Compound & Symmetry & Theory & Formation energy per atom [eV/atom] \\
\hline
In6N3P2As & Pmm2 & MACE-MPA-0 (machine-learned potential) & 0.26 \\
Pb5Zn2Se2Te5 & R3m & MACE-MPA-0 (machine-learned potential) & -0.38 \\
AuIn3Sb2Te2 & P-4m2, tetragonal & SCAN+rVV10 & -0.20 \\
ordered Hg0.2Zn0.8S0.6Se0.4 & Imm2, orthorhombic & PET-OMat-S (machine-learned potential) & -0.63 \\